{"formula": "La3Y5ScGa6", "sg": "F222", "xc": "SG4", "remark": "doubtful: it includes the strain energy of another functional's geometry", "formation energy from the elements [eV per atom]": -0.46}
{"formula": "La2PdCuO6", "sg": "R-3", "xc": "mBEEF", "formation energy from the elements [eV per atom]": -2.26}
{"formula": "TiSn3SSe7", "sg": "Pm", "xc": "rev-vdW-DF2", "formation energy from the elements [eV per atom]": -0.53}
{"formula": "AuSi2", "sg": "I4/mmm, #139", "xc": "optB88-vdW", "remark": "doubtful: it includes the strain energy of another functional's geometry", "formation energy from the elements [eV per atom]": 0.54}
{"formula": "K2PdHg2Cl8", "sg": "C2/m", "xc": "SCAN", "remark": "doubtful: it includes the strain energy of another functional's geometry", "formation energy from the elements [eV per atom]": -1.25}
{"formula": "Ca2Ag5Al2", "sg": "P4/mmm", "xc": "optPBE-vdW", "formation energy from the elements [eV per atom]": -0.25}
{"formula": "TiRh6Au2", "sg": "Immm, #71", "xc": "GGA-PBEsol", "formation energy from the elements [eV per atom]": -0.18}
{"formula": "NbNi7", "sg": "Fm-3m", "xc": "RPA@PBEsol", "remark": "doubtful: it includes the strain energy of another functional's geometry", "formation energy from the elements [eV per atom]": -0.05}
{"formula": "NbS2 (niobium(IV) sulfide)", "sg": "R3m, #160", "xc": "vdW-DF-cx", "remark": "doubtful: it includes the strain energy of another functional's geometry", "formation energy from the elements [eV per atom]": -1.32, "expt.": "NbS2 (phase not stated): formation enthalpy -356 kJ/mol (298.15 K)"}
{"formula": "Zr4Si2CN", "sg": "P-3m1, #164", "xc": "r²SCAN", "formation energy from the elements [eV per atom]": -1.06}
{"formula": "BeSnGe2P4", "sg": "I-4, #82", "xc": "GGA-PBEsol", "formation energy from the elements [eV per atom]": 0.02}
{"formula": "Nb6AgHg3", "sg": "Amm2, #38", "xc": "GGA-PBEsol", "formation energy from the elements [eV per atom]": 0.06}
{"formula": "Ba3CaSn2O8", "sg": "P-3m1", "xc": "GGA-PBEsol", "formation energy from the elements [eV per atom]": -2.33}
{"formula": "Pd4AsN7", "sg": "R3", "xc": "vdW-DF3-opt2", "remark": "doubtful: it includes the strain energy of another functional's geometry", "formation energy from the elements [eV per atom]": 0.39}
{"formula": "BaCuAs", "sg": "I41md, #109", "xc": "r²SCAN", "formation energy from the elements [eV per atom]": -0.87}
{"formula": "CdSn4Se5", "sg": "I4/mmm", "xc": "LDA", "formation energy from the elements [eV per atom]": -0.48}
{"formula": "Hf3Zr2TiAu6", "sg": "Cmm2, #35", "xc": "r²SCAN", "formation energy from the elements [eV per atom]": -0.56}
{"formula": "MgHg3S4", "sg": "R3m, #160", "xc": "LDA", "formation energy from the elements [eV per atom]": -0.64}
{"formula": "VMoP2", "sg": "P-3m1", "xc": "HSE", "remark": "doubtful: it includes the strain energy of another functional's geometry", "formation energy from the elements [eV per atom]": -0.83}
{"formula": "LiCoAs2O7", "sg": "C2", "xc": "PBE+U", "formation energy from the elements [eV per atom]": -1.69}
{"formula": "Hg5SnSe4Te2", "sg": "Pmm2", "xc": "PET-OMAD-S (machine-learned potential)", "formation energy from the elements [eV per atom]": -0.01}
{"formula": "Ba2AgIn2O6", "sg": "C2/m", "xc": "WC", "remark": "doubtful: it includes the strain energy of another functional's geometry", "formation energy from the elements [eV per atom]": -1.64}
{"formula": "TiAsO4F", "sg": "C2/m, #12", "xc": "r²SCAN", "formation energy from the elements [eV per atom]": -2.40}
{"formula": "Cu2SiTe3", "sg": "Cc, #9", "xc": "r²SCAN", "formation energy from the elements [eV per atom]": -0.12}